{"compound": "Al₂O₃ (amorphous, 7.2 surface OH per nm²)", "system": "B atom (bonded to 3 H, and to O of the surface) of intact adsorbed BH3, adsorbed at an areal density of 0.90/nm²", "method": "HSE06 ΔSCF on r2SCAN+rVV10 geometries", "remark": "its lab check passed, but had no case like this; one small patch, and a learned potential made the glass; the surface is metastable, as it has a lower form; a bond of the surface opens", "BE(B 1s) relative to E_vac of the surface prior to adsorption (single-line experimental calibration) [eV]": 193.72}
{"compound": "amorphous Si3N4 with 4.3 NH2 and 4.3 NH per nm²", "system": "B atom (in B2H6; bonded to 4 H) of reacted B2H6 (rearranged), coverage 0.86 per nm²", "method": "PBEsol ΔSCF on r2SCAN+rVV10 geometries", "remark": "its lab check passed, but had no case like this; one small patch, and a learned potential made the glass; the surface is metastable, as it has a lower form; other products may be lower", "BE(B 1s) relative to E_vac of the surface prior to adsorption (single-line experimental calibration) [eV]": 192.54}
{"compound": "bare (110) face of RuAl", "system": "B atom (bonded to 3 H, and to 2 Ru and Al of the surface) of intact adsorbed BH3, adsorbed at an areal density of 1.00/nm²", "method": "RPBE ΔSCF on r2SCAN+rVV10 geometries", "remark": "its lab check passed, but had no case like this; partly dissociated, with a bond stretched by over 18%", "Fermi-referenced B 1s XPS binding energy calibrated to a single measured peak [eV]": 189.19}
{"compound": "clean Mo(110)", "system": "B atom (in B2H5; bonded to 3 H and B, and to 3 Mo of the surface) of reacted B2H6 (split into B2H5 (on Mo) and H (on Mo)), adsorbed at an areal density of 0.89/nm²", "method": "r2SCAN ΔSCF on r2SCAN+rVV10 geometries", "remark": "its lab check passed, but had no case like this; other products may be lower", "Fermi-referenced B 1s XPS binding energy calibrated to a single measured peak [eV]": 189.07}
{"compound": "bare (001) surface of monoclinic HfO₂", "system": "B atom (in BCl2; bonded to 2 Cl, and to 2 O of the surface) of reacted BCl3 (split into BCl2 (on Hf and O) and Cl (on Hf)), adsorbed at an areal density of 0.95/nm²", "method": "r2SCAN ΔSCF on r2SCAN+rVV10 geometries", "remark": "its lab check passed, but had no case like this; the surface is metastable, as it has a lower form; other products may be lower", "BE(B 1s) relative to E_vac of the surface prior to adsorption (single-line experimental calibration) [eV]": 198.41}
{"compound": "SiO₂ (amorphous, 4.1 surface OH per nm²)", "system": "B atom (bonded to 3 H, and to O of the surface) of intact adsorbed BH3, adsorbed at an areal density of 0.69/nm²", "method": "r2SCAN ΔSCF on r2SCAN+rVV10 geometries", "remark": "its lab check passed, but had no case like this; one small patch, and a learned potential made the glass; the surface is metastable, as it has a lower form; at best metastable, as a reacted form is lower", "BE(B 1s) relative to E_vac of the surface prior to adsorption (single-line experimental calibration) [eV]": 194.61}
{"compound": "Si(100)-(2×1), with one H on each dimer atom", "system": "B atom (in B2H5; bonded to 3 H and B, and to Si of the surface) of the adsorbed product of the step Si-H* + B2H6 → Si-B2H5* + H2, coverage 0.85 per nm²", "method": "PBEsol ΔSCF on r2SCAN+rVV10 geometries", "remark": "its lab check passed, but had no case like this; the product may have lower forms; less sure, as electrons probably drifted into a level that the hole pulls down", "BE(B 1s) relative to E_vac of the surface prior to adsorption (single-line experimental calibration) [eV]": 194.75}